When an antimony atom occupying a sulfur lattice site (Sb_S) (site 3 of 3) in MoTiS3Se in P3m1 (1 in 12) is calculated with DFT (LDA), the DOS near E_F (about ±0.4 eV) is 0.341 states/eV per atom.
When WNbO4 in P-6m2 is calculated with DFT (LDA) (remark: doubtful), the DOS near E_F (about ±0.4 eV) is 0.324 states/eV per atom.
We ran DFT-PBEsol on a neutral niobium antisite on the titanium site (Nb_Ti) in Al5CuNbTi in P4/mmm (32-atom cell) and found that its DOS near E_F (about ±0.4 eV) is 0.669 states/eV per atom.
When a neutral tungsten-site vacancy (V_W) in ordered W0.5Mo0.5Si2 in Cmmm (48-atom cell) is calculated with DFT-r2SCAN, the DOS near E_F (about ±0.4 eV) is 0.081 states/eV per atom.